Relaxed structures from a DFT study of S on P's site at the P core of the 30° Shockley partial in GaP (F-43m)

They can include metastable forms and reference structures, such as a clean host or a free molecule. Learned potentials proposed many of the starting structures, and made any amorphous part.

The defect in the dipole's cell (Ga288P287S, charge +1), relaxed in r2SCAN:
576
Lattice="20.6184 -18.908 0.9328 19.5518 18.908 -0.8187 0 0 15.4207" pbc="T T T"
P 12.014 9.045 -0.343
Ga 27.619 9.823 -0.276
P 16.534 5.896 -0.174
Ga 25.44 6.667 -0.197
P 18.739 9.032 -0.156
P 25.409 9.027 -0.201
Ga 14.261 9.824 -0.223
Ga 20.966 9.809 -0.151
P 14.285 12.189 -0.198
P 21.069 2.74 -0.067
Ga 16.601 3.54 -0.11
Ga 23.287 3.526 -0.092
P 23.222 5.885 -0.145
Ga 18.767 6.672 -0.143
P 20.964 12.173 -0.118
Ga 23.185 12.942 -0.146
Ga 16.527 12.969 -0.126
P 23.187 15.319 -0.073
Ga 21.18 0.382 0.045
P 16.591 15.33 -0.043
Ga 18.828 16.131 -0.018
P 12.46 -0.442 0.143
Ga 14.624 0.398 0.054
Ga 25.828 -2.747 0.23
Ga 12.499 -2.81 0.278
P 28.169 -6.67 0.389
P 30.427 -3.449 0.388
Ga 10.318 -6.067 0.452
Ga 30.408 -5.834 0.481
P 10.35 -3.748 0.459
P 8.069 -6.738 0.57
Ga 5.853 -2.907 0.675
Ga 32.694 -2.701 0.826
S 5.918 -0.424 0.825
Ga 3.715 0.442 0.926
P 39.647 -0.409 1.06
Ga 37.439 0.397 1.118
P 32.871 -0.355 1.228
P 4.067 2.769 1.153
Ga 6.327 3.554 1.223
P 6.385 5.909 1.319
Ga 33.164 3.603 1.441
P 33.199 5.952 1.477
Ga 8.642 6.667 1.502
P 9.205 -0.608 1.614
P 10.987 2.702 1.629
P 30.953 2.886 1.608
Ga 28.758 6.726 1.61
P 28.742 9.075 1.631
Ga 10.895 9.862 1.56
Ga 13.222 3.535 1.735
P 13.162 5.894 1.66
P 26.559 5.9 1.722
Ga 15.404 6.678 1.739
P 15.386 9.04 1.718
Ga 24.299 9.804 1.735
P 17.724 2.746 1.841
P 24.405 2.745 1.839
Ga 19.95 3.528 1.85
Ga 26.615 3.536 1.776
P 19.884 5.887 1.792
Ga 22.109 6.666 1.783
P 22.078 9.027 1.773
Ga 17.622 9.818 1.77
P 17.635 12.181 1.804
P 24.292 12.168 1.765
Ga 19.864 12.964 1.823
P 28.888 -0.392 1.882
Ga 24.535 0.386 1.936
P 19.913 15.328 1.902
Ga 22.133 16.122 1.898
P 15.646 -0.4 2.033
P 22.322 -0.405 1.973
Ga 11.305 0.385 2
Ga 17.861 0.391 1.99
P 18.012 -16.142 2.121
Ga 20.23 -15.341 2.089
P 20.233 -3.545 2.107
Ga 15.78 -2.759 2.133
Ga 22.458 -2.762 2.109
P 20.295 -12.982 2.164
Ga 15.861 -12.182 2.221
Ga 22.523 -12.194 2.175
P 15.866 -9.826 2.245
P 22.549 -9.835 2.202
Ga 24.784 -9.051 2.246
Ga 18.087 -9.044 2.203
P 18.066 -6.686 2.187
P 24.778 -6.69 2.22
Ga 20.29 -5.903 2.172
P 13.573 -3.562 2.223
P 26.974 -3.536 2.198
Ga 29.206 -2.709 2.239
Ga 30.941 0.628 2.241
Ga 13.614 -5.923 2.263
Ga 27.014 -5.897 2.289
Ga 9.199 -2.901 2.311
P 29.279 -9.863 2.393
Ga 11.418 -9.079 2.371
P 11.404 -6.727 2.4
P 31.533 -6.667 2.443
Ga 6.953 -5.971 2.509
P 6.977 -3.6 2.57
Ga 33.786 -5.91 2.652
P 33.839 -3.548 2.735
Ga 7.287 0.413 2.701
Ga 36.102 -2.777 2.826
P 2.749 -0.416 2.866
Ga 0.536 0.406 2.913
P 36.341 -0.418 3.027
Ga 34.146 0.363 3.125
P 7.502 2.733 3.139
P 34.249 2.754 3.326
Ga 32.096 6.72 3.425
Ga 9.799 3.461 3.487
Ga 29.886 3.694 3.547
P 9.776 5.843 3.463
P 29.857 6.019 3.538
P 12.016 9.046 3.514
Ga 12.019 6.67 3.564
Ga 14.26 9.829 3.634
Ga 27.63 9.831 3.575
P 14.351 2.743 3.704
P 27.727 2.756 3.696
Ga 16.592 3.53 3.749
P 16.528 5.889 3.682
P 23.229 5.889 3.708
Ga 18.763 6.67 3.713
Ga 25.446 6.677 3.655
P 18.74 9.031 3.699
P 25.415 9.038 3.652
Ga 20.968 9.813 3.705
P 14.278 12.196 3.66
P 20.977 12.177 3.737
Ga 16.52 12.971 3.734
Ga 23.2 12.959 3.713
Ga 27.802 0.372 3.826
P 21.074 2.742 3.786
Ga 23.29 3.528 3.761
P 16.574 15.332 3.823
P 23.252 15.328 3.785
Ga 18.81 16.13 3.845
P 19.002 -0.403 3.91
P 25.605 -0.406 3.903
Ga 14.476 0.393 3.931
Ga 21.21 0.385 3.891
P 21.333 -16.138 4.01
Ga 23.567 -15.339 4.027
Ga 19.115 -2.76 4.026
P 12.227 -0.417 4.039
Ga 16.902 -15.347 4.065
P 16.96 -12.983 4.133
P 23.641 -12.982 4.103
Ga 19.18 -12.194 4.1
P 19.198 -9.832 4.128
Ga 21.425 -9.048 4.126
P 21.41 -6.689 4.108
Ga 16.953 -5.907 4.116
Ga 23.642 -5.908 4.132
P 23.587 -3.55 4.06
P 16.9 -3.549 4.057
Ga 12.443 -2.772 4.137
Ga 25.818 -2.756 4.093
Ga 25.88 -12.195 4.172
P 25.916 -9.831 4.187
Ga 14.758 -9.052 4.184
P 14.737 -6.696 4.175
P 28.172 -6.666 4.243
P 30.442 -3.445 4.239
P 12.545 -9.845 4.267
Ga 28.16 -9.043 4.294
Ga 10.262 -5.907 4.315
Ga 30.414 -5.832 4.334
P 10.222 -3.511 4.331
P 8.059 -6.716 4.425
Ga 5.923 -2.796 4.545
P 6.18 -0.426 4.629
Ga 32.731 -2.732 4.669
Ga 31.01 0.624 4.723
Ga 3.934 0.412 4.761
P 39.588 -0.408 4.929
Ga 37.382 0.399 4.999
P 4.089 2.767 5.004
P 33.062 -0.412 5.073
Ga 6.342 3.545 5.073
P 6.395 5.906 5.164
Ga 33.185 3.608 5.276
P 33.207 5.957 5.333
P 30.989 2.87 5.425
Ga 8.646 6.67 5.353
Ga 10.896 9.866 5.414
P 10.947 2.676 5.51
P 13.152 5.879 5.52
Ga 28.753 6.735 5.489
P 28.739 9.082 5.493
Ga 13.2 3.512 5.6
Ga 26.606 3.541 5.612
P 19.886 5.886 5.646
P 26.554 5.904 5.577
Ga 15.396 6.67 5.595
Ga 22.11 6.665 5.636
P 15.383 9.034 5.571
P 22.077 9.025 5.628
Ga 17.621 9.815 5.623
Ga 24.297 9.801 5.592
P 24.287 12.16 5.627
P 29.066 -0.341 5.728
P 17.729 2.746 5.693
P 24.398 2.745 5.695
Ga 19.953 3.528 5.703
P 17.638 12.177 5.655
Ga 19.867 12.965 5.673
P 19.922 15.329 5.747
Ga 22.144 16.133 5.728
P 15.67 -0.405 5.829
P 22.3 -0.408 5.843
Ga 17.877 0.391 5.811
Ga 24.504 0.385 5.817
Ga 20.221 -15.34 5.949
P 17.998 -16.141 5.979
P 20.291 -12.98 6.02
Ga 22.519 -12.189 6.031
P 18.064 -6.685 6.048
Ga 20.288 -5.904 6.03
P 13.574 -3.566 6.044
P 20.229 -3.546 5.968
Ga 15.78 -2.763 5.972
Ga 22.453 -2.763 5.969
Ga 11.179 0.368 6.045
Ga 15.867 -12.179 6.076
P 15.868 -9.823 6.105
P 22.55 -9.829 6.056
Ga 18.088 -9.043 6.061
Ga 24.786 -9.044 6.103
P 24.785 -6.682 6.075
Ga 13.617 -5.926 6.103
Ga 27.025 -5.884 6.143
P 26.996 -3.519 6.051
Ga 29.235 -2.677 6.087
P 29.282 -9.861 6.246
Ga 11.418 -9.081 6.194
P 11.406 -6.73 6.191
P 31.531 -6.664 6.3
Ga 6.947 -5.975 6.379
Ga 9.157 -2.887 6.379
Ga 33.782 -5.907 6.518
P 6.95 -3.624 6.457
P 33.827 -3.544 6.614
Ga 36.086 -2.765 6.693
P 2.766 -0.402 6.652
Ga 0.559 0.407 6.725
Ga 7.091 0.419 6.691
P 36.273 -0.401 6.923
Ga 34.06 0.421 7.047
P 7.464 2.744 7.013
P 9.158 -0.594 7.062
P 34.237 2.786 7.192
P 9.768 5.853 7.319
Ga 32.088 6.726 7.278
Ga 9.761 3.474 7.35
Ga 29.893 3.591 7.382
P 29.872 5.951 7.384
Ga 12.013 6.672 7.418
P 12.016 9.048 7.367
Ga 27.619 9.826 7.434
P 27.709 2.772 7.542
P 16.534 5.897 7.537
Ga 25.439 6.667 7.513
P 25.41 9.027 7.509
Ga 14.262 9.826 7.488
P 14.286 12.191 7.513
Ga 27.88 0.419 7.619
P 14.374 2.743 7.557
P 21.069 2.74 7.644
Ga 16.601 3.541 7.601
Ga 23.287 3.526 7.619
P 23.222 5.885 7.565
Ga 18.767 6.673 7.567
P 18.739 9.032 7.554
Ga 20.966 9.811 7.559
P 20.967 12.173 7.593
Ga 16.527 12.97 7.584
Ga 23.185 12.954 7.565
P 23.21 15.317 7.638
P 25.666 -0.394 7.73
P 16.591 15.331 7.668
Ga 18.829 16.133 7.692
P 18.964 -0.401 7.773
Ga 14.63 0.399 7.763
Ga 21.18 0.382 7.755
P 21.339 -16.137 7.857
Ga 16.902 -15.343 7.927
Ga 23.573 -15.336 7.87
P 16.883 -3.544 7.914
P 23.597 -3.544 7.913
Ga 19.102 -2.758 7.882
Ga 25.828 -2.747 7.94
P 12.473 -0.441 7.851
P 16.961 -12.981 7.99
P 23.643 -12.978 7.952
Ga 19.181 -12.193 7.957
Ga 25.886 -12.203 8.02
P 19.201 -9.832 7.983
P 25.917 -9.836 8.041
Ga 14.747 -9.049 8.04
Ga 21.428 -9.046 7.982
P 14.722 -6.69 8.033
P 21.416 -6.687 7.963
Ga 16.942 -5.904 7.973
Ga 23.647 -5.903 7.987
Ga 12.494 -2.807 7.988
P 12.525 -9.824 8.123
Ga 28.159 -9.045 8.148
P 28.169 -6.669 8.099
P 30.427 -3.448 8.099
Ga 10.315 -6.062 8.162
Ga 30.409 -5.833 8.191
P 10.346 -3.745 8.168
P 8.068 -6.738 8.28
Ga 5.859 -2.79 8.397
Ga 32.695 -2.7 8.537
P 5.905 -0.41 8.534
Ga 3.758 0.431 8.639
P 39.645 -0.407 8.769
Ga 37.439 0.397 8.828
P 32.874 -0.355 8.939
P 4.058 2.776 8.865
Ga 6.325 3.55 8.93
P 6.385 5.908 9.03
Ga 33.164 3.603 9.151
P 33.2 5.953 9.187
Ga 8.64 6.669 9.211
P 9.218 -0.6 9.326
P 10.987 2.701 9.336
P 30.954 2.886 9.318
Ga 28.758 6.727 9.32
P 28.742 9.075 9.341
Ga 10.896 9.863 9.27
Ga 13.217 3.535 9.444
P 13.163 5.895 9.37
P 26.559 5.899 9.433
Ga 15.403 6.679 9.45
P 15.386 9.04 9.428
Ga 24.299 9.805 9.445
P 24.405 2.745 9.549
Ga 26.615 3.536 9.486
P 19.884 5.887 9.503
Ga 22.108 6.666 9.493
P 22.078 9.027 9.483
Ga 17.622 9.819 9.479
P 17.635 12.181 9.514
P 24.293 12.165 9.473
Ga 19.864 12.966 9.53
P 28.889 -0.391 9.592
Ga 24.535 0.385 9.647
P 17.724 2.746 9.552
Ga 19.949 3.528 9.56
P 19.915 15.329 9.611
Ga 22.137 16.128 9.589
P 15.65 -0.4 9.743
P 22.322 -0.405 9.683
Ga 11.309 0.379 9.703
Ga 17.863 0.391 9.701
P 18.01 -16.142 9.831
Ga 20.229 -15.341 9.799
P 20.233 -3.545 9.817
Ga 15.779 -2.759 9.843
Ga 22.458 -2.762 9.82
P 20.295 -12.982 9.874
Ga 15.862 -12.182 9.932
Ga 22.523 -12.192 9.885
P 22.549 -9.833 9.913
Ga 18.087 -9.044 9.913
P 18.066 -6.686 9.897
P 24.778 -6.689 9.93
Ga 20.29 -5.903 9.882
P 13.572 -3.561 9.932
P 26.974 -3.536 9.909
Ga 29.206 -2.709 9.949
P 15.867 -9.826 9.955
Ga 24.784 -9.05 9.957
Ga 13.612 -5.922 9.974
Ga 27.015 -5.896 10
Ga 9.191 -2.889 10.017
Ga 30.943 0.627 9.951
P 29.28 -9.861 10.103
Ga 11.418 -9.078 10.082
P 11.403 -6.726 10.109
P 31.534 -6.665 10.154
Ga 6.954 -5.965 10.219
P 6.974 -3.609 10.268
Ga 7.222 0.4 10.335
Ga 33.786 -5.91 10.363
P 33.839 -3.548 10.446
Ga 36.103 -2.776 10.536
P 2.731 -0.409 10.568
Ga 0.532 0.407 10.626
P 36.344 -0.418 10.74
Ga 34.148 0.363 10.837
P 7.5 2.714 10.844
P 34.249 2.754 11.036
Ga 32.096 6.72 11.135
Ga 9.781 3.454 11.186
P 9.775 5.84 11.17
P 29.857 6.019 11.249
P 12.016 9.045 11.224
Ga 29.886 3.694 11.258
Ga 12.016 6.668 11.272
Ga 14.259 9.829 11.344
Ga 27.631 9.829 11.286
P 14.35 2.743 11.414
P 27.727 2.756 11.407
P 16.528 5.889 11.393
P 23.229 5.888 11.418
Ga 18.762 6.669 11.423
Ga 25.446 6.677 11.366
P 18.739 9.031 11.409
P 25.415 9.037 11.362
Ga 20.968 9.812 11.414
P 14.278 12.196 11.371
P 20.976 12.177 11.445
Ga 16.52 12.971 11.443
Ga 23.199 12.959 11.415
Ga 27.802 0.372 11.536
P 21.074 2.742 11.496
Ga 16.59 3.53 11.46
Ga 23.29 3.527 11.471
P 16.574 15.332 11.533
P 23.252 15.328 11.485
P 19.001 -0.403 11.622
P 25.605 -0.406 11.614
Ga 14.479 0.394 11.641
Ga 21.21 0.385 11.602
Ga 18.81 16.13 11.55
P 21.331 -16.136 11.72
Ga 23.563 -15.332 11.727
Ga 19.115 -2.76 11.736
P 12.232 -0.418 11.746
Ga 16.902 -15.348 11.776
P 16.961 -12.983 11.843
P 23.639 -12.976 11.815
Ga 19.181 -12.194 11.81
P 19.198 -9.833 11.838
Ga 21.425 -9.048 11.837
P 21.41 -6.689 11.819
Ga 16.953 -5.907 11.827
Ga 23.642 -5.908 11.843
P 23.587 -3.55 11.77
P 16.9 -3.549 11.767
Ga 12.444 -2.772 11.847
Ga 25.818 -2.756 11.803
Ga 25.881 -12.196 11.879
P 25.916 -9.832 11.898
Ga 14.758 -9.052 11.895
P 14.737 -6.697 11.885
P 30.442 -3.444 11.949
P 12.545 -9.844 11.977
Ga 28.16 -9.043 12.003
P 28.172 -6.666 11.953
Ga 10.262 -5.907 12.025
Ga 30.414 -5.831 12.044
P 10.223 -3.511 12.034
P 8.061 -6.72 12.133
Ga 5.923 -2.797 12.232
P 6.171 -0.426 12.342
Ga 32.731 -2.732 12.379
Ga 3.931 0.411 12.449
Ga 31.011 0.624 12.433
P 39.589 -0.408 12.645
Ga 37.383 0.399 12.715
P 4.085 2.765 12.706
P 33.063 -0.412 12.784
Ga 6.338 3.538 12.761
P 6.396 5.899 12.874
Ga 33.185 3.608 12.987
P 33.207 5.956 13.043
P 30.989 2.87 13.136
Ga 8.645 6.667 13.058
Ga 10.895 9.864 13.124
P 10.941 2.678 13.215
P 13.15 5.877 13.229
Ga 28.753 6.733 13.2
P 28.74 9.08 13.204
Ga 13.199 3.511 13.309
Ga 26.606 3.54 13.322
P 26.554 5.903 13.288
Ga 15.395 6.669 13.305
Ga 22.11 6.664 13.346
P 15.382 9.033 13.281
P 22.077 9.025 13.337
Ga 17.62 9.814 13.333
Ga 24.297 9.799 13.301
P 24.285 12.16 13.333
P 29.066 -0.342 13.438
P 17.728 2.746 13.403
P 24.398 2.745 13.406
Ga 19.953 3.528 13.413
P 19.885 5.886 13.356
P 17.637 12.177 13.365
Ga 19.866 12.964 13.379
Ga 22.141 16.126 13.42
P 15.667 -0.405 13.542
Ga 17.875 0.391 13.524
Ga 24.504 0.385 13.527
P 19.919 15.328 13.456
P 22.3 -0.408 13.554
P 17.998 -16.141 13.691
Ga 20.22 -15.34 13.656
P 20.291 -12.98 13.732
Ga 22.519 -12.189 13.742
Ga 20.288 -5.904 13.741
P 20.229 -3.546 13.679
Ga 15.782 -2.763 13.683
Ga 22.453 -2.763 13.679
Ga 11.189 0.376 13.746
Ga 15.867 -12.179 13.786
P 15.868 -9.823 13.815
P 22.55 -9.829 13.769
Ga 18.088 -9.043 13.771
Ga 24.786 -9.045 13.813
P 18.065 -6.685 13.758
P 24.785 -6.682 13.785
Ga 13.618 -5.927 13.814
P 13.576 -3.567 13.754
P 26.996 -3.519 13.761
Ga 29.235 -2.677 13.797
Ga 11.418 -9.082 13.904
P 11.407 -6.731 13.901
Ga 27.025 -5.884 13.854
P 29.281 -9.864 13.956
P 31.531 -6.665 14.011
Ga 6.948 -5.989 14.086
P 6.956 -3.625 14.146
Ga 9.17 -2.899 14.085
Ga 33.781 -5.908 14.228
P 33.827 -3.545 14.325
Ga 7.125 0.428 14.344
Ga 36.086 -2.765 14.404
P 2.782 -0.408 14.357
Ga 0.563 0.406 14.44
P 36.272 -0.402 14.636
P 7.452 2.738 14.726
P 9.155 -0.606 14.778
Ga 34.058 0.421 14.759
P 34.237 2.786 14.903
P 9.763 5.847 15.028
Ga 32.088 6.725 14.988
Ga 9.765 3.468 15.063
Ga 29.893 3.59 15.092
P 29.872 5.95 15.095
Ga 12.012 6.668 15.128
Ga 27.88 0.419 15.33
P 14.373 2.742 15.267
P 27.709 2.772 15.252
P 25.666 -0.394 15.44
P 18.964 -0.401 15.484
P 21.341 -16.138 15.567
Ga 16.902 -15.343 15.638
Ga 23.575 -15.339 15.57
P 16.884 -3.544 15.625
P 23.597 -3.544 15.623
Ga 19.102 -2.758 15.593
P 16.96 -12.981 15.701
P 23.644 -12.983 15.664
Ga 19.18 -12.193 15.668
Ga 25.886 -12.206 15.726
P 19.201 -9.832 15.694
Ga 21.427 -9.046 15.693
P 14.723 -6.691 15.744
P 21.416 -6.687 15.674
Ga 16.943 -5.904 15.684
Ga 23.647 -5.903 15.697
P 12.526 -9.825 15.833
P 25.917 -9.839 15.751
Ga 14.747 -9.05 15.751
Ga 28.159 -9.047 15.857
